Simulation summary

[DFT (r2SCAN)] Hf2TiCo2Si3 (Cmcm): B_0 = 173 GPa